First-principles data

TaTi₂Se₆ (space group C2/m, monoclinic) by rVV10 → calculated band gap 0.00 eV